First-principles data

subsurface interstitial N under the stepped Rh(211) surface, the most weakly bound atom of an adsorbed layer of 9.9 N atoms/nm² (7 per cell), with the others left on the surface, most stable site up to 2.15 Å deep | RPBE on rescaled rev-vdW-DF2 geometries (remark: the same calculation in rev-vdW-DF2 missed its lab check on pure metals; a whole plane shifted sideways, so it may depend on the slab's size; reference state: metastable, as a structure with two adatoms bonded lies lower) | ΔE vs. N(ads) 0.14 eV